Formula	System	Functional	Remark	Barrier height referenced to the adsorbed state [eV]	Transition-state energy relative to the separated reactants [eV]	Reverse barrier from the adsorbed products [eV]	Overall activation energy, largest rise from any state to a later one, with desorption included [eV]
α-cristobalite SiO2(101) surface with a single-silanol density of 4.9 nm⁻²	reaction Mg-O-H* + HfCl4 → Mg-O-HfCl3* + HCl (next cycle's ligand exchange; following O-H* + MgCp2 → O-Mg(C5H5)* + CpH and then O-Mg(C5H5)* + H2O → O-Mg(OH)* + CpH; the grafted Mg is bonded to two O and one OH of the surface), 1.63 nm² surface cell	HSE06-D3(BJ)//r²SCAN+rVV10	r2SCAN+rVV10 missed its lab check on barriers; other bonds change too; the reference surface relaxed to a lower form	1.90	-0.40	0.28	2.13